Calculated properties

Within r2SCAN, Ba2IrO4 (barium iridium oxide) in No. 139 is found to have a mean atomic volume of 15 Å3/atom.

Within r2SCAN+SOC, the Ti-Au-Al compound Ti3AuAl2 in No. 65 is found to have a mean atomic volume of 16 Å3/atom.

the Mg-Pt-Al compound MgPt5Al2 in No. 139 was studied in PBEsol, where its mean atomic volume equals 15 Å3/atom.

Within PBEsol, MoNiSi (molybdenum nickel silicide) in No. 62 is found to have a mean atomic volume of 12 Å3/atom.

the Ta-Mo compound TaMo3 in No. 71 was studied in PET-OMAD-S (machine-learned potential), where its mean atomic volume equals 16 Å3/atom.

CsK3Sc2In2O8 in No. 12 was studied in r2SCAN, where its mean atomic volume equals 15 Å3/atom.

Within PET-MAD-S 1.6 (machine-learned potential), CuIn2 in Fm-3m is found to have a mean atomic volume of 21 Å3/atom.

Ti2Ta2Pt4Al5Cu3 in No. 42 was studied in PBEsol, where its mean atomic volume equals 15 Å3/atom.